DFT results

non-crystalline Hf0.5Zr0.5O2 layer over a non-crystalline SiO2 underlayer, O atom (bonded to 2 Hf at 2.05 Å and 1 Zr at 2.15 Å; 1.4 Å into the amorphous Hf0.5Zr0.5O2 from the interface) in a stack
functional: HSE06 ΔSCF
remark: atoms' shifts narrowly missed their lab check; one small model of the interface
EB − ⟨EB⟩ for O 1s (average taken inside the amorphous Hf0.5Zr0.5O2): 0.32 eV